Computed values

Crystal & Space group & Functional & Result \\
\hline
RbSnBrCl₂ & #11 & r2SCAN+rVV10 & first-neighbor distance r(Sn–Cl) 2.49 Å; first-neighbor distance r(Sn–Br) 2.72 Å; first-neighbor distance r(Rb–Cl) 3.31 Å \\
Mo₂IrB₂ & #71 & r2SCAN & nearest-neighbour B–B distance 1.79 Å; first-neighbor distance r(Ir–B) 2.19 Å; first-neighbor distance r(Mo–B) 2.34 Å \\